Simulation summary

## chalcopyrite ZnSiAs2 (space group No. 122)
HSE06 hybrid DFT results
theoretical largest gap near EF: 1.789 eV
theoretical E_LUMO − E_HOMO: 1.789 eV
measured: band gap 1.7 eV (chalcopyrite, 298 K)

## monoclinic LaCuSe2 (space group No. 14)
vdW-DF3-opt2 results
theoretical largest gap near EF: 0.831 eV
theoretical E_LUMO − E_HOMO: 0.831 eV

## hexagonal BN, substitutional Fe on the B site, site fraction 1/24
HSE06 hybrid DFT results
theoretical largest gap near EF: 3.331 eV
theoretical E_LUMO − E_HOMO: 3.331 eV
total magnetization of the cell: 5 Bohr magnetons
maximum atom-resolved spin moment: 3.675 Bohr magnetons
measured: undoped BN (hexagonal, P63/mmc): band gap 5.9 eV (direct)

## ScIn2Al3N6 (space group Cm), Hg substituting for Al (site 2 of 3), 1 in 9
DFT (PBEsol) results
remark: doubtful: the moment doesn't fit the electron count, so bands are partly filled on this k-mesh
theoretical largest gap near EF: 1.165 eV
theoretical E_LUMO − E_HOMO: 0.000 eV

## MgPb4S5 (space group Immm), neutral S vacancy (site 3 of 3), 30-atom cell
GW (G0W0@r2SCAN) results
theoretical largest gap near EF: 0.999 eV
theoretical E_LUMO − E_HOMO: 0.999 eV

## In2Ga3As2Sb3 (space group Cm), Te substituting for As (next to 4 Ga), 1 in 6
HSE06 hybrid DFT results
theoretical largest gap near EF: 0.242 eV
theoretical E_LUMO − E_HOMO: 0.000 eV

## Mg2CoWO6 (space group R3), neutral Li interstitial, 40-atom cell
DFT (PBEsol) results
remark: doubtful
theoretical largest gap near EF: 0.419 eV

## rhombohedral Zn7S4Se3 (space group No. 146), neutral S vacancy (site 2 of 2), 28-atom supercell
EV93 results
theoretical largest gap near EF: 2.219 eV
theoretical E_LUMO − E_HOMO: 2.219 eV